Simulation summary

We ran LAK on r²SCAN geometries on an O atom (bonded to 1 In and 2 Ga; 3.13 Å from the defect) at an O vacancy holding one H (charge -1; as H on metal; the missing O was bonded to 1 In and 2 Ga; nearest metals Ga at 1.3 Å, Ga at 2.0 Å, In at 2.2 Å, Ga at 3.5 Å and Ga at 3.6 Å) in In-Ga-O in the amorphous phase (In:Ga at. ratio 1:5) (remark: such values missed their lab check; a learned potential made the glass; metals trap two of the electrons, and in HSE06 such forms are almost never as stable as charge +1) and found that its NQCC C_Q for ¹⁷O is 5.80 MHz.

When an O atom (bonded to 3 Ga at 1.78 to 1.94 Å) in In-Ga-O in the amorphous phase (In:Ga at. ratio 1:2) (quenched, defect-free, sample ID 3) is calculated with r²SCAN with semicore states (remark: such values missed their lab check; a learned potential made the glass), the NQCC C_Q for ¹⁷O is 5.07 MHz.

When an O atom (bonded to 3 In and 1 Zn; 3.97 Å from the defect) at interstitial H (charge -1; as H on metal; nearest metals Zn at 1.8 Å, In at 1.9 Å, Zn at 2.3 Å, Zn at 2.9 Å and In at 3.5 Å) in In-Zn-O in the amorphous phase (In:Zn at. ratio 2:1) is calculated with HSE06 on r²SCAN geometries (remark: such values missed their lab check; a learned potential made the glass; usually not the lowest form at this charge), the NQCC C_Q for ¹⁷O is 2.59 MHz.

When an O atom (bonded to 2 Ga and 1 Zn; 3.78 Å from the defect) at interstitial H (charge -1; as a hydroxyl; nearest metals Ga at 2.5 Å, Zn at 2.5 Å, Zn at 2.5 Å, Zn at 2.6 Å and Ga at 2.7 Å) in Ga-Zn-O in the amorphous phase (Ga:Zn at. ratio 2:1) is calculated with LAK on r²SCAN geometries (remark: such values missed their lab check; a learned potential made the glass; metals trap two of the electrons; includes a lasting rearrangement of the glass), the NQCC C_Q for ¹⁷O is 4.78 MHz.

When an O atom (bonded to 2 In and 1 Zn; to 3 In and 1 Zn without the defect; 2.21 Å from the defect) at interstitial H (charge -1; as H on metal; nearest metals In at 1.8 Å, In at 2.2 Å, Zn at 2.8 Å, In at 3.2 Å and Ga at 3.4 Å) in amorphous InGaZnO_x (In/Ga/Zn molar ratio 3/2/1) is calculated with HSE06 on r²SCAN geometries (remark: such values missed their lab check; a learned potential made the glass; usually not the lowest form at this charge), the NQCC C_Q for ¹⁷O is 5.63 MHz.